Calculated properties

Q: What does DFT-r2SCAN give for IrCu (P4/mmm)?
A: The density of states within about 0.2 eV of the Fermi energy is 1.441 states/eV per atom and the ⟨v$_F$⟩ is 3.565 10⁵ m/s.

Task: estimate the DFT-PBE result for YOs$_2$Si$_2$ (I4/mmm).
Answer: density of states within about 0.2 eV of the Fermi energy 0.589 states/eV per atom

Task: estimate the DFT-PBEsol result for A15-type V$_3$Ge.
Answer: density of states within about 0.2 eV of the Fermi energy 1.481 states/eV per atom

Q: What does DFT-r2SCAN give for beta-CoAl (ε$_{biax}$ = +0.75% in the (111) plane)?
A: The density of states within about 0.2 eV of the Fermi energy is 0.366 states/eV per atom, the ⟨v$_F$⟩ is 3.193 10⁵ m/s, the direction-averaged Drude plasma frequency is 3.824 eV, the ab-plane unscreened plasma frequency is 3.825 eV, the free-carrier plasma energy in the c direction is 3.824 eV and the direction-averaged ρλ is 19.40 10⁻¹⁶ Ω m².

Task: estimate the DFT-PBE result for TiRhAl2 (P4/mmm).
Answer: density of states within about 0.2 eV of the Fermi energy 0.756 states/eV per atom, ⟨v$_F$⟩ 3.639 10⁵ m/s, direction-averaged Drude plasma frequency 4.646 eV, ab-plane unscreened plasma frequency 5.029 eV, free-carrier plasma energy in the c direction 3.763 eV and direction-averaged ρλ 10.34 10⁻¹⁶ Ω m²

Task: estimate the DFT-r2SCAN result for beta-MgPd3 (Pm-3m) (on the lattice of TiPd3).
Answer: density of states within about 0.2 eV of the Fermi energy 0.860 states/eV per atom, ⟨v$_F$⟩ 3.382 10⁵ m/s, direction-averaged Drude plasma frequency 6.181 eV and direction-averaged ρλ 8.093 10⁻¹⁶ Ω m²

Task: estimate the DFT-PBEsol result for WGe (P-6m2).
Answer: density of states within about 0.2 eV of the Fermi energy 0.297 states/eV per atom, ⟨v$_F$⟩ 4.934 10⁵ m/s, direction-averaged Drude plasma frequency 3.603 eV, ab-plane unscreened plasma frequency 3.011 eV, free-carrier plasma energy in the c direction 4.562 eV and direction-averaged ρλ 21.36 10⁻¹⁶ Ω m²

Task: estimate the WC result for Heusler LiAg$_2$Sn (Fm-3m).
Answer: density of states within about 0.2 eV of the Fermi energy 0.228 states/eV per atom and ⟨v$_F$⟩ 12.13 10⁵ m/s

Task: estimate the DFT-r2SCAN result for TeSe$_3$ (R-3c).
Answer: density of states within about 0.2 eV of the Fermi energy 0.483 states/eV per atom

Q: What does DFT-PBE give for Lu (P6$_3$/mmc) (remark: doubtful)?
A: The density of states within about 0.2 eV of the Fermi energy is 1.734 states/eV per atom.

Q: What does DFT (LDA) give for L12 TiIr$_3$ (Pm-3m)?
A: The density of states within about 0.2 eV of the Fermi energy is 0.664 states/eV per atom, the ⟨v$_F$⟩ is 5.046 10⁵ m/s, the G$_{Hill}$ is 194.9 GPa, the Hill Young's modulus E$_H$ is 492.2 GPa, the C11 is 510.8 GPa and the C12 is 263.4 GPa.

Task: estimate the DFT (LDA) result for TaHfC$_2$ (P-3m1) (with the lattice vectors of TaNbC$_2$).
Answer: density of states within about 0.2 eV of the Fermi energy 0.288 states/eV per atom and ⟨v$_F$⟩ 5.901 10⁵ m/s

Task: estimate the SCAN result for In$_2$Cu (P-3m1).
Answer: density of states within about 0.2 eV of the Fermi energy 0.335 states/eV per atom

Q: What does DFT-r2SCAN give for ZrNbC$_2$ (P-3m1)?
A: The density of states within about 0.2 eV of the Fermi energy is 0.316 states/eV per atom and the ⟨v$_F$⟩ is 5.578 10⁵ m/s.

Task: estimate the rSCAN result for TiNiSb (F-43m).
Answer: density of states within about 0.2 eV of the Fermi energy 0.985 states/eV per atom and ⟨v$_F$⟩ 2.659 10⁵ m/s

Q: What does DFT-r2SCAN give for RuCoSi (F-43m)?
A: The density of states within about 0.2 eV of the Fermi energy is 0.666 states/eV per atom, the ⟨v$_F$⟩ is 4.723 10⁵ m/s, the spin polarisation in the vicinity of the Fermi level is -6.12 % and the maximum local spin moment is 1.301 Bohr magnetons.